Calculated properties

* Ti2Ge [#189]: r2SCAN+rVV10, from the Fermi surface directionally averaged Drude plasma energy 2.66 eV
* SrAl2Si2 [#164]: r2SCAN, from the Fermi surface directionally averaged Drude plasma energy 1.19 eV
* Ni3Si4 [#166]: r2SCAN, from the Fermi surface directionally averaged Drude plasma energy 6.65 eV
* CaGaGe [#194]: r2SCAN, from the Fermi surface directionally averaged Drude plasma energy 2.28 eV
* Ti4Zn3Al [#47]: r2SCAN, from the Fermi surface directionally averaged Drude plasma energy 4.07 eV
* Mo3Pd [Pm-3n]: r2SCAN, from the Fermi surface directionally averaged Drude plasma energy 4.94 eV
* Y2Ge5 [#59]: r2SCAN, from the Fermi surface directionally averaged Drude plasma energy 4.89 eV
* HfNb3C4 [#221]: r2SCAN, from the Fermi surface directionally averaged Drude plasma energy 6.62 eV